DFT results

Task: estimate the HSEsol result for MgBeTe2 [I-42d].
Answer: magnetic moment 0.00 μ_B/atom

Q: What does r²SCAN+rVV10 give for Pr3Si2S8Cl [C2/c] (remark: 4f moments left out)?
A: The magnetic moment is 0.00 μ_B/atom.